Simulation summary

Crystal, Symmetry, System, Functional, Result
SnBr₂, Pnma, "point defect V_Br⁰ (2-fold site), 24-atom host supercell, Sn-rich regime", rev-vdW-DF2, energy of formation 1.4 eV
Sc₆Sn₂N, Fm3̄m, -, DFT-HSE06, computed bandgap energy 0.0 eV